Calculated properties

magnesia (Fm-3m), O primary knock-on atom (PKA), 184-atom simulation box at 0 K, one trajectory at recoil energy 81 eV, 6 bonded Mg neighbours, knock-on along [0.63 1 -0.58] at 40° to the direction towards one of them, Mg atom 3.5 Å forward along the recoil axis and 0.9 Å off it by r2SCAN molecular dynamics -> kinetic energy of the primary knock-on atom at 28.02 fs 8.41 eV, kinetic energy of the primary knock-on atom at 41.76 fs 2.48 eV, kinetic energy of the primary knock-on atom at 61.56 fs 1.04 eV, kinetic energy of the primary knock-on atom at 93.65 fs 1.43 eV, kinetic energy of the primary knock-on atom at 138.86 fs 1.52 eV, kinetic energy of the primary knock-on atom at 209.22 fs 0.75 eV